First-principles data

Crystal & Symmetry & Case & Theory & Remark & Result \\
\hline
rock salt Al0.83Sc0.17N with Y on 8.33% of the cation sites & - & stress-free, one quasi-random Al36Sc8Y4N48 cell & DFT (LDA) & the same calculation in r2SCAN+rVV10 missed its lab check & energy relative to the wurtzite phase 127.6 meV per formula unit \\
Si dangling bond backed by two Si and one Ge near the interface of the HfO$_{2}$/SiO$_{2}$ stack on Si$_{0.75}$Ge$_{0.25}$(001) strained to Si & - & 0.5 Å beneath interface 1 in Si$_{0.75}$Ge$_{0.25}$, upper (001) Si$_{0.75}$Ge$_{0.25}$–SiO$_{2}$ interface & DFT-HSE06 & one site in one model; one charge is only metastable; this method failed its lab check on Si and SiC & vertical level above valence band of Si0.75Ge0.25 (charge +1 to 0) 0.39 eV; relaxation energy after the vertical transition (charge +1 to 0) 0.48 eV; mass-weighted displacement ΔQ between the charge states (+1/0) 4.7 amu^½ Å \\
amorphous HfO$_{2}$ film surface with an areal OH density of 6.7/nm² & - & bis(cyclopentadienyl)dimethylhafnium adsorbed on a full inhibitor layer of aniline (bound by aniline + OH* → C6H6N* + H2O; 4.2 per nm²), less one molecule per cell,, supercell area of 1.19 nm² & ωB97M-V//r2SCAN+rVV10 & not checked against measurements; one patch of a glass that a learned potential made & molecular adsorption energy (negative if bound) -0.92 eV \\
InGaZnO$_{4}$ (amorphous) & - & O atom (neighbours Zn at 1.95 Å (which has 5 O), In at 2.07 Å (5 O), In at 2.08 Å (6 O)), pristine, quenched model 7, 1 eV broadening, energies calibrated against the measured ZnO peak & r2SCAN with half a core hole & not checked against measurements; a learned potential made the glass & peak cross-section of the O K-edge absorption (1st of 5 peaks) 0.81 Mb; peak cross-section of the O K-edge absorption (2nd of 5 peaks) 0.84 Mb; peak cross-section of the O K-edge absorption (3rd of 5 peaks) 0.92 Mb; peak cross-section of the O K-edge absorption (4th of 5 peaks) 0.78 Mb; peak cross-section of the O K-edge absorption (5th of 5 peaks) 0.42 Mb \\
ion-pair dissociation of gaseous Pt(OAc) into Pt⁺ and OAc⁻ by electron impact & - & - & r2SCAN-D4//ωB97X-D3(BJ) & not checked against measurements; includes a large, rough spin-orbit shift & thermochemical threshold energy at 0 K 9.23 eV \\
the gas-phase reaction Si(OH)(OtBu)3 + NH3 → Si(NH2)(OH)(OtBu)2 + tBuOH & - & - & ωB97M-V//PBE0-D3(BJ) & not checked against measurements; the barrier from the reactants' complex may be much higher & activation enthalpy at 298 K (one step, from separated reactants) 129.0 kJ/mol; Gibbs energy of activation at 298 K and 1 bar (one step, from separated reactants) 179 kJ/mol; Gibbs energy of activation at 500 K and 1 bar (one step, from separated reactants) 213 kJ/mol; Gibbs energy of activation at 700 K and 1 bar (one step, from separated reactants) 247 kJ/mol \\
zinc-blende GaAs & F-43m & Ru on Ga's site & r2SCAN with HSE06 band edges & spin-orbit coupling matters here, and is left out; less sure for a partly filled d or f shell & transition level above valence band (+1/0) 0.65 eV; transition level below conduction band (+1/0) 0.71 eV \\
an adatom of F on free-standing monolayer 2H-WSe2 & - & - & r2SCAN+rVV10 & such values missed their lab check & transition level above valence band (+1/0) -0.04 eV; transition level below conduction band (+1/0) 1.74 eV; transition level relative to the vacuum level (+1/0) -5.38 eV; transition level above valence band (0/-1) 0.56 eV; transition level below conduction band (0/-1) 1.14 eV; transition level relative to the vacuum level (0/-1) -4.78 eV \\
gas-phase reaction Mo(O)H4 → Mo(O)H3 + H & - & - & ωB97M(2)//PBE0-D3(BJ) & not checked against measurements; a structure keeps a stray imaginary mode & bond dissociation enthalpy at 298 K 262.1 kJ/mol \\
C at the Σ11 (332)[1-10] symmetric tilt grain boundary in bcc Mo & - & most stable interstitial site, one solute atom per 0.93 nm² & DFT-r2SCAN & this method missed its lab check & segregation energy from an interstitial site in bulk Mo (negative if bound) -2.14 eV \\
gaseous GaH3(OMe2) & - & name: (dimethyl ether)trihydridogallium & PBE0-D3(BJ)//ωB97X-D3(BJ) & not checked against measurements; the ion is at best metastable & anion vertical detachment energy (the anion is in loosely held pieces) 1.13 eV \\
hydroxylated rutile SnO$_{2}$(110) with 4.7 terminal OH and 4.7 bridging OH per nm² & - & reaction O-H* + O-Sn(NMe2)3* → (O)2Sn(NMe2)2* + HNMe2 (later ligand exchange; following O-H* + Sn(NMe2)4 → O-Sn(NMe2)3* + HNMe2; the grafted Sn is bonded to one O and one OH of the surface), surface supercell of 1.29 nm² & HSE06-D3(BJ)//r2SCAN+rVV10 & not checked against measurements; sensitive to the slab's thickness & reaction energy (to the separated products, at the best site found) 0.22 eV \\
asymmetric ($\bar{1}$ 1 $\bar{5}$)/(2 $\bar{1}$ 4) grain boundary of C54 TiSi$_{2}$ with 31° misorientation & - & a shortest, c longest & DFT-r2SCAN & - & radius of the largest interstitial hole, to the nearest nucleus 2.13 Å \\
amorphous SiO$_{2}$ film surface with an areal OH density of 4.1/nm² & - & reaction O-H* + SiHCl3 → O-SiCl3* + H2, at a gas pressure of 10 Pa, in a 1.45 nm² simulation cell & transition-state theory on ωB97M-V//r2SCAN+rVV10 & r2SCAN+rVV10 missed its lab check on sticking probabilities; one patch of a glass that a learned potential made; the slab has a lower form; with estimated vibrations & log10 of the net rate per site in s⁻¹, ignoring competing reactions (150 °C) -10.5; log10 of the net rate per site in s⁻¹, ignoring competing reactions (250 °C) -8.8; log10 of the net rate per site in s⁻¹, ignoring competing reactions (350 °C) -7.6; log10 of the net rate per site in s⁻¹, ignoring competing reactions (450 °C) -6.8 \\
interstitial Cl in amorphous In-Zn oxide (In:Zn = 1:2) & - & mean over sites, Fermi level at the conduction band minimum, against ½Cl2 & HSE06 (relaxed in HSE06) & a learned potential made the glass; not checked against measurements & formation energy (charge -1) -0.58 eV \\
gas-phase dissociative electron attachment e⁻ + TaF4(OSiMe3) → TaF3(OSiMe3)⁻ + F & - & - & ωB97M-V//ωB97X-D3(BJ) & not checked against measurements & thermochemical threshold energy at 0 K 4.46 eV \\
cobalt disilicide & No. 225 & vacancy-mediated migration of Cu, on the Si sublattice, in a pair with one Si vacancy & optB86b-vdW on r2SCAN geometries & not checked against measurements; a structure wasn't relaxed in its final electronic state; activation energies built on it missed their lab check & migration barrier (in all three dimensions) 1.31 eV; top of the highest hop in which the guest moves (above the lowest guest-vacancy pair) 1.31 eV \\
Si(111) whose top-layer Si atoms each carry one F & - & etch step (*Si)3Si• + NF3(g) → (*Si)3SiF + NF2(g) (the dangling bond taking F from NF3), cell area 1.15 nm² & HSE06-D3(BJ)//r2SCAN+rVV10 with a CCSD(T) cluster correction & not checked against measurements & adsorption energy before reaction (negative if bound) -0.12 eV; reaction energy (from the separated reactants to the separated products) -3.24 eV; reaction energy (from the separated reactants to the adsorbed products, before desorption) -3.33 eV; desorption energy of the gaseous product 0.09 eV \\
pentatitanium trisilicide & No. 193 & V$_{Ti}^{0}$, lowest-energy V_Ti site, Δμ_Ti = 0 relative to the elemental phase & DFT-r2SCAN & not checked against measurements & defect formation energy 2.88 eV \\
V_N near the interfaces of Si$_{3}$N$_{4}$ on polar-terminated GaN & - & 1.2 Å into the amorphous Si3N4 from interface 1, the Ga face, (0001), of GaN against Si3N4, total charge +1, reaction: the N vacancy + H2 → 2 H on its cations & DFT-r2SCAN & one path at one site in one model; only H's modes are counted; not checked against measurements & zero-point correction to the forward barrier (with hydrogen) -0.041 eV; zero-point correction to the forward barrier (with deuterium) -0.029 eV; zero-point correction to the reverse barrier (with hydrogen) -0.088 eV; zero-point correction to the reverse barrier (with deuterium) -0.063 eV; zero-point correction to the reaction energy (with hydrogen) 0.048 eV; zero-point correction to the reaction energy (with deuterium) 0.034 eV \\
m-zirconium(IV) oxide & - & Si$_{i}$, at the lowest point of the migration energy curve & DFT-r2SCAN & an unsure charge correction; not checked against measurements & relaxation volume (charge +4, Fermi level at the valence band top) 8.0 Å³; relaxation volume (charge +4, Fermi level at the conduction band bottom) 8.5 Å³ \\
gaseous SiH2Br⁺ & - & singlet, cation of: bromosilyl radical & ωB97X-D3(BJ) & - & harmonic wavenumber (mode 1 of 6 in ascending order) 548 cm-1; harmonic wavenumber (mode 2 of 6 in ascending order) 600 cm-1; harmonic wavenumber (mode 3 of 6 in ascending order) 694 cm-1; harmonic wavenumber (mode 4 of 6 in ascending order) 948 cm-1; harmonic wavenumber (mode 5 of 6 in ascending order) 2326 cm-1; harmonic wavenumber (mode 6 of 6 in ascending order) 2378 cm-1 \\
bare (100) face of TiN & - & reaction MoOF4 → MoOF3* + F* at a full inhibitor layer of acetic acid (bound by AcOH → C2H3O2* + ½ H2; 5.6 per nm²), at a gas pressure of 10 Pa, in a 1.78 nm² simulation cell & transition-state theory on optB88-vdW//r2SCAN+rVV10 & not checked against measurements; each molecule is taken to wait as the bound ion; from a constrained structure, not a true saddle; its electronic state is in doubt; the adsorbed precursor is ionized, so this holds only at about one per cell; the inhibitors move aside, over an unknown barrier; with estimated vibrations & log10 of the rate constant of the reaction from the adsorbed state in s⁻¹ (400 °C) 2.9 \\
Ta2C & P-3m1 & H trapped at a vacancy of C & RPBE on rescaled r2SCAN geometries & not checked against measurements & log10 of the vacancies per host atom needed to trap half of the H (100 °C) -6.3; log10 of the vacancies per host atom needed to trap half of the H (400 °C) -3.7; log10 of the vacancies per host atom needed to trap half of the H (800 °C) -2.5 \\